- Sr4ZrPb3O12 [No. 2], +1.6% biaxial strain in the (010) plane: r²SCAN+SOC computed band gap 1.56 eV
- cubic ZnTe, +4.5% shear strain between [001] and [110]: LDA (remark: doubtful) average electronic part of the relative permittivity 9.209, n∞ (orientational average) 3.035 [measured: unstrained ZnTe (F-43m): refractive index 2.76 (at 1240 nm, 298 K); unstrained ZnTe (sphalerite, F-43m): electronic permittivity 7.28]
- 2H-ScCuO2 [P63/mmc], -1% uniaxial strain along [1-100]: r²SCAN strain energy 0.743 meV per atom, uniaxial stress σ (positive in tension) -1.875 GPa
- ordered Cd0.4Zn0.6S0.4Te0.6 [No. 160], +1.6% biaxial strain in the (0001) plane: HSE unit-cell edge length a 4.333 Å, unit-cell edge length c 51.96 Å, calculated density 5.118 g/cm^3, mean nearest-neighbour distance 2.572 Å, minimum distance from Zn to its nearest neighbors 2.341 Å, longest Zn–neighbour distance in the first coordination sphere 2.662 Å
- Ga2AlN3 [No. 119], -2.25% biaxial strain in the (110) plane: GGA-PBEsol (remark: without LO-TO splitting) maximum zone-center phonon frequency (no LO-TO splitting) 746 1/cm
- H6O2ICl [R3m], -2% biaxial strain in the (0001) plane: PET-MAD-S 1.6+D3(BJ) (machine-learned potential) frequency of the lowest Γ-point optical mode (negative values denote imaginary frequencies) 68.11 1/cm
- CaIrNiSi2 [No. 119]: HSE elastic constant C33 207.6 GPa, elastic constant C44 96.45 GPa, Poisson's ratio (Voigt–Reuss–Hill average) 0.250, longitudinal sound velocity vl (polycrystalline) 5.681 km s⁻¹, shear sound speed (polycrystalline) 3.278 km s⁻¹, elastic-constant Debye temperature TD 432.3 K
- AgZnAlSe3 [No. 1]: HSE12s computed band gap 1.78 eV
- Na2AgTiF7 [Cm]: GGA-PBEsol bulk elastic modulus 36 GPa
- LuRuIn5 [P4/mmm]: WC formation energy -0.24 eV/atom
- chalcopyrite In0.5Ga0.5As: HSE computed band gap 0.77 eV [measured: In0.5Ga0.5As (alloy, F-43m): band gap 0.72 eV (polycrystal, 300 K, direct, n = 5e16 to 2.5e18 cm-3, photoconductivity)]
- V4Rh4ZnIn3 [I4mm]: optPBE-vdW formation energy -0.26 eV/atom
- MgY2Cu [No. 123], on the lattice of MgY2Ag: HSE electronic density of states near the Fermi level (within about 0.2 eV) 0.744 states/eV per atom, average Fermi velocity 4.032 10⁵ m/s
- YInGa2N4 [No. 156]: mBEEF computed Eg^dir 1.158 eV
- RbNa2H3 [No. 71]: GGA-PBEsol V/N 18.0 Å³ per atom
- SrAg5Ga [No. 119]: GGA-PBEsol bulk elastic modulus 80 GPa